Simulation summary

Ga2TeS (No. 8), Ga(S)^× center (site 3 of 3), relative to the pure elements, supercell of 36 atoms by rVV10 → formation energy E_f 2.5 eV
Zr-Co compound ZrCo5 (No. 216), Co(Zr)^× center, 24-atom simulation cell, Co-rich chemical potentials by DFT (LDA) (remark: doubtful: it includes the strain energy of another functional's geometry) → formation energy E_f 2.5 eV
yttrium aluminum silicide YAlSi2 (No. 164), V(Si)^× center (4-fold site), relative to the pure elements, supercell of 32 atoms by WC (remark: doubtful: it includes the strain energy of another functional's geometry) → formation energy E_f 1.4 eV
Cs2PdH4 (P42/mnm), neutral H vacancy (site 2 of 2), 28-atom cell, from the pure elements by DFT-HSE06 → formation energy E_f 1.2 eV